Formula	Method	Result
TaN(10$\bar{1}$0) [P$\bar{6}$m2] on top of PrMg$_2$(100)	r2SCAN+rVV10	work of interfacial separation 1.88 J/m^2; shortest interatomic distance across the interface 2.34 Å; CPD 2.41 eV
BaZrN$_2$(001) on top of tetragonal ZrO$_2$(001)	r2SCAN+rVV10	work of interfacial separation 0.561 J/m^2; shortest interatomic distance across the interface 2.81 Å; potential step due to the interface dipole -1.86 eV